DFT results

When the initial uptake of MoO2Cl2 after the inhibitor (dimethylamino)trimethylsilane (100 Pa; a layer with a one-molecule gap in each cell wherever it stays) on bare Mo(110) as against amorphous InGaZnO4 with 6.9 × 10¹⁴ OH/cm² (precursor partial pressure 10 Pa) is calculated with transition-state theory on r2SCAN+rVV10 (no better than guessing on published processes) (remark: this method missed its lab check on sticking probabilities; first steps on ideal surfaces, not a film's selectivity; one patch of a glass that a learned potential made; the limits are for a further step that takes 1 s or no time; the slab has a lower form; this approach missed its lab check on selectivity; uptake on InGaZnO4 is rough; uptake on Mo(110) may be too high), the lower bound on log10(r_uptake on Mo(110) / r_uptake on InGaZnO4) at 400 °C is 0.0 and the log10(uptake rate on Mo(110) / uptake rate on InGaZnO4) at 400 °C, upper limit is 3.6.